amorphous indium-gallium oxide (3:1 In:Ga), O atom (bonded to 2 In and 1 Ga; 2.58 Å from the defect) at an O vacancy (charge +2; the missing O was bonded to 4 In and 1 Ga; nearest metals Ga at 2.2 Å, In at 2.2 Å, In at 2.4 Å, In at 2.5 Å and In at 2.6 Å) / HSE06 on r2SCAN geometries (remark: such values missed their lab check; a learned potential made the glass; includes a lasting rearrangement of the glass) / ¹⁷O quadrupole coupling constant (C_Q) 4.93 MHz
neutral Ge–S bond hydrolysis in GeH2(OH)–SGeH3 (GeS2 cluster model) in water, associative reaction in pure water with 3 more waters included explicitly / PBE0-D3(BJ)/SMD//B3LYP-D4 (remark: this method missed its lab check; no saddle was found, so a constrained structure stands in for it) / G_rel(TS2) at 25 °C (Ge–S bond rupture, isolated reactants = 0) 90.9 kJ/mol
gaseous Ti(NMe2)4, name: tetrakis(dimethylamido)titanium (TDMAT) / binary-encounter-Bethe (BEB) theory on Hartree-Fock orbitals with an ωB97M-V threshold (remark: not checked against measurements; Hartree-Fock's electronic state may differ from DFT's) / peak value of the total electron ionisation cross-section Q_ion 35.1 Å² / electron impact energy at maximum σ_ion 76 eV
Ni(iPr-dad)2 adsorbed on Ni/Si-terminated NiSi(111) precovered with 13.0 Si per nm², 1.54 nm² cell, iPr-dad: 1,4-diisopropyl-1,4-diazabutadiene / optB88-vdW//rev-vdW-DF2 (remark: the same calculation in rev-vdW-DF2 missed its lab check on clean surfaces; the search may have missed a lower arrangement of the layer; it binds differently on the clean surface) / adsorption energy difference from the bare surface (positive if weaker) 0.56 eV
Hg3Zr [Pm-3m], r²SCAN geometry / r2SCAN + Boltzmann transport with a constant mean free path (remark: not checked against measurements; the lattice has imaginary phonons at 295 K in one or more functionals) / orbital MR (B ⊥ I, Bλ = 100 T nm, three-axis average) 2.3 % / orbital MR (B ⊥ I, Bλ = 1000 T nm, three-axis average) 41 % / longitudinal orbital MR ratio [ρ(B) − ρ(0)]/ρ(0) at Bℓ = 100 T nm, three-axis mean 0.46 % / longitudinal orbital MR ratio [ρ(B) − ρ(0)]/ρ(0) at Bℓ = 1000 T nm, three-axis mean 8.0 %
delta-vanadium nitride / rev-vdW-DF2 (remark: not checked against measurements; has imaginary modes) / ΔH_f(298 K) from V(s) and N2(g, 1 bar), harmonic approximation -1.148 eV/atom
titanium [P6_3/mmc], slip by 1/3[-12-10] on the (10-10) plane, 2% biaxial tensile strain in the plane / r2SCAN / magnitude of the slip vector 2.995 angstrom
SiHMe3 adsorbed on amorphous SiO2 with 4.1 Si-CH3 per nm², adsorbed without dissociation, 0.69/nm² / rev-vdW-DF2//r2SCAN+rVV10 (remark: not checked against measurements; one small patch, and a learned potential made the glass) / adsorption energy (negative if bound) -0.41 eV
gaseous Mo(NMe2), name: (dimethylamido)molybdenum / PBE0-D3(BJ)//ωB97X-D3(BJ) / electronic energy of the quartet relative to the sextet 0.78 eV
low-density amorphous InGaZnO4 (4.75 g/cm³), O atom (bonded to 1 In, 1 Ga and 2 Zn; 3.38 Å from the defect) at an O vacancy (charge +2; the missing O was bonded to 1 Ga and 2 Zn; nearest metals Ga at 2.5 Å, Zn at 2.8 Å, Zn at 2.9 Å, In at 3.0 Å and Ga at 3.7 Å) / r2SCAN (remark: not checked against measurements; a learned potential made the glass; without the cell's charged background, about 0.2 eV higher per unit of positive charge; with the core hole its sign may differ) / initial-state O 1s core-level binding energy shift relative to the O average in the defect-free film 1.21 eV / O 1s binding energy shift without final-state effects, relative to the same atom in the absence of the defect 0.46 eV
wurtzite gallium nitride [P6_3mc], (B_Ga + V_Ga) complex, charge 0, spin 3/2, about C1 symmetry, nucleus: B with 4 N at 1.60 to 1.66 Å, part of the defect, 1.6 Å from the atom with the most spin / DD-PBE0 on HSE06 geometries / a_iso(¹¹B) -7.15 MHz / dipolar hyperfine coupling T of ¹¹B (A∥ = a_iso + 2T) 0.93 MHz / e²qQ/h for ¹¹B -0.22 MHz / local spin population from Voronoi analysis -0.011 electrons
S at the Σ19 (116)[1-10] STGB in bcc Mo, replacing molybdenum 0.9 Å from the grain-boundary plane, one solute atom for every 0.61 nm² / r2SCAN (remark: this method missed its lab check) / E_seg vs. substitutional solute in bulk Mo (E_seg < 0: segregation favored) -2.55 eV
unsupported (100) nanosheet comprising 6 cationic layers of orthorhombic Pca21-Hf0.5Zr0.5O2, polar axis c, Hf and Zr in alternate planes, 1×2 cell, bare, doped with 2 Y for Hf and 1 O vacancy per 51 Å² cell, dopants in the outermost cation layer at the face with the lower vacuum level before doping / one-shot HSE06 on r2SCAN+rVV10 orbitals and geometries (remark: the same calculation in r2SCAN+rVV10 missed its lab check; the doped film is only metastable; the doped film is only metastable with the dopants in the middle) / segregation energy ΔE_seg (zero for Y at the film centre, negative = more stable) -0.378 eV per Y
neutral Si atom interacting with a neutral Sn atom in vacuum, lowest-lying state found, measured from the free-atom dissociation limit / scalar-relativistic ωB97M-V (remark: not checked against measurements) / interaction energy at a separation of 1.3 Å 30.98 eV / interaction energy at a separation of 1.4 Å 20.33 eV / interaction energy at a separation of 1.5 Å 12.99 eV / interaction energy at a separation of 1.6 Å 7.899 eV / interaction energy at a separation of 1.8 Å 2.005 eV / interaction energy at a separation of 2 Å -0.801 eV
V_OH defect (one H inside an O vacancy) in a-In-Ga-Zn-O with In:Ga:Zn = 1:4:1, Ga–H configuration (1.59 Å), 2.52 Å between H and the closest O, charge state q = +1 / r2SCAN (remark: a learned potential made the glass; this method's wavenumbers just missed their lab check) / highest harmonic wavenumber of H 1755 cm⁻¹ / net atomic charge of H from Bader analysis -0.43 e
the reaction Mo((CH3)3CN)2(N(CH3)2)(NH3)* → Mo((CH3)3CN)2(NH3)* + N(CH3)2* on Mo/N-terminated β-Mo2N(001) / optB88-vdW//rev-vdW-DF2 (remark: this method puts whole depositions too far uphill; the program warned about an electronic state) / reaction energy with each species adsorbed separately 0.03 eV